Simulation summary

Task: estimate the r2SCAN result for Ti3RhIr2 [Cmmm].
Answer: interband ε2 (3 eV) 23 and interband ε2 (5 eV) 13

Task: estimate the r2SCAN result for RbK2RhH6 [Fm-3m].
Answer: electron density of states mass 1.1 m_e, effective density of conduction states at 300 K 2.9e+19 per cm³, distance to the next conduction band 0.88 eV and distance to the next valence band 0.00 eV

Q: What does r2SCAN give for rhombohedral Pd₃CuSb₈ [R3̄, #148]?
A: The permittivity at 633 nm (ε1) is -1.7 and the permittivity at 633 nm (ε2) is 34.

Task: estimate the r2SCAN result for orthorhombic FeNiRhIr [Pmm2, #25].
Answer: log moment slope with log volume 0.95 and hydrostatic bulk modulus 242 GPa